DFT results

Calculations on an O atom (in C3H8AlO2; bonded to H and Al) of the adsorbed product of the step O-AlMe(OiPr)* + H2O → O-Al(OH)(OiPr)* + CH4 (earlier: AlMe2(OiPr) monomer binds at O-H and loses Me as CH4) on hydroxylated (-111) surface of monoclinic HfO2 with 2.3 terminal and 2.3 bridging OH groups per nm² (surface coverage 0.76 nm⁻²) with r2SCAN ΔSCF on r2SCAN+rVV10 geometries (remark: its lab check passed, but had no case like this; the product may have lower forms) yield an E_B(O 1s) (adsorbate-free surface E_vac = 0, calibrated to one experimental line) of 536.96 eV, an O 1s core-level shift with respect to the substrate line of 1.76 eV, an O 1s initial-state shift vs. the substrate line of -0.40 eV and a core-hole screening contribution to the O 1s BE shift relative to the substrate signal of 2.16 eV.
With HSE06 ΔSCF on r2SCAN+rVV10 geometries, we obtain for an O atom (in C4H13N2O3Si; bonded to O and C) of the adsorbed product of the step O-SiH(NMe2)2* + O3 → O-SiH(NMe2)(NMeCH2-OOOH)* (earlier: SiH(NMe2)3 binds at O-H and loses NMe2 as HNMe2) on α-cristobalite SiO2(101) with 4.9 single silanols per nm² (coverage 0.61 per nm²) (remark: its lab check passed, but had no case like this; the product may have lower forms; less sure, as electrons probably drifted into a level that the hole pulls down) an E_B(O 1s) (adsorbate-free surface E_vac = 0, calibrated to one experimental line) of 539.08 eV and an O 1s core-level shift with respect to the substrate line of 1.12 eV.
With PBEsol ΔSCF on r2SCAN+rVV10 geometries, we obtain for a surface O atom (bonded to 3 Al, and to Si of the adsorbate; 0.1 Å below the adsorbate-free surface's top heavy atom; one of 2 alike) beside the adsorbed product of the step SiH3* → SiH2* + H* (earlier: SiH3(NiPr2) dissociates at its bond to NiPr2) on bare, unpassivated (0001) surface of the α polymorph of Al2O3 (surface coverage 0.73 nm⁻²) (remark: its lab check passed, but had no case like this; the product may have lower forms) an E_B(O 1s) (adsorbate-free surface E_vac = 0, calibrated to one experimental line) of 536.32 eV and an O 1s core-level shift with respect to the substrate line of 0.85 eV.